Computed values

| Formula | Symmetry | Functional | max. atomic moment [μ_B] | net magnetization [T] | abs((N_↑ − N_↓)/(N_↑ + N_↓)) at E_F [%] | Ferromagnetic stabilization energy relative to the lowest competing magnetic order [meV per magnetic atom] |
|---|---|---|---|---|---|---|
| Mn2SiN | P63/mmc | r2SCAN meta-GGA | 2.92 | 0.00 | 0.00 | -181 |